Simulation summary

Q: What does r²SCAN on r²SCAN+rVV10 geometries give for a surface Zn atom (bonded to 3 O, and to N of the adsorbate; 0.3 Å above the adsorbate-free surface's top heavy atom) beside the adsorbed product of the step SiH3* → SiH2* + H* (earlier: SiH3(NiPr2) dissociates at its bond to NiPr2) on pristine wurtzite ZnO(10-10) (coverage 0.75 per nm²) (remark: the product may have lower forms)?
A: The Q_Bader of Zn (ground state) is 1.26 e and the net Bader charge of the core-ionized zinc atom, core-hole charge included is 1.77 e.